Simulation summary

PET-OMat-S (machine-learned potential) run on Sc4FePd2Zn (No. 166) finished: volume = 17.6 A^3/atom
PET-OMat-S (machine-learned potential) run on Nb2CrFe3 (P63/mmc) finished: volume = 13.1 A^3/atom
r²SCAN run on BaAl2Ga2O7 (No. 176), at p = 4.5 GPa finished: volume = 11.9 A^3/atom
r²SCAN run on δ-Pd2Al3 (P-3m1), +1% uniaxial strain along [1-100] finished: volume = 16.0 A^3/atom
r²SCAN run on TaAg3 (No. 225) finished: volume = 17.1 A^3/atom
GGA-PBEsol run on Y3Si (No. 166) finished: volume = 27.7 A^3/atom
r2SCAN+rVV10 run on WSTe (No. 186) finished: volume = 21.4 A^3/atom
WC run on BaCuO2 (No. 65), uniaxial [010] strain of -0.8% finished: volume = 14.9 A^3/atom
GGA-PBEsol run on MoNbCN (No. 123) finished: volume = 10.4 A^3/atom
rSCAN run on ZrVSb (No. 139) finished: volume = 19.5 A^3/atom
HSE run on Ge4Si5C3 (No. 6) finished: volume = 15.9 A^3/atom
PBEsol+D3(BJ) run on BaCdAsF (No. 129) finished: volume = 21.6 A^3/atom